{"formula": "ZrPtIn2", "sg": "Cmcm", "xc": "r2SCAN", "mean imaginary part of the interband dielectric function from 800 to 2500 nm": 38}
{"formula": "V4Au2CN", "sg": "P-3m1", "xc": "r2SCAN", "mean imaginary part of the interband dielectric function from 800 to 2500 nm": 42}
{"formula": "CaHfTaIr2", "sg": "I-4m2", "xc": "r2SCAN", "mean imaginary part of the interband dielectric function from 800 to 2500 nm": 28}
{"formula": "Ti2Pt9Zn", "sg": "P4/mmm", "xc": "r2SCAN", "mean imaginary part of the interband dielectric function from 800 to 2500 nm": 37}
{"formula": "LaRhSi", "sg": "Pnma", "xc": "r2SCAN", "mean imaginary part of the interband dielectric function from 800 to 2500 nm": 35}
{"formula": "Ca2RhCu3", "sg": "R-3m", "xc": "r2SCAN", "mean imaginary part of the interband dielectric function from 800 to 2500 nm": 38}
{"formula": "ZrNiRhZn", "sg": "I-4m2", "xc": "r2SCAN", "mean imaginary part of the interband dielectric function from 800 to 2500 nm": 29}
{"formula": "Mg7Bi3N2", "sg": "Cmmm", "xc": "r²SCAN+rVV10", "mean imaginary part of the interband dielectric function from 800 to 2500 nm": 5.6}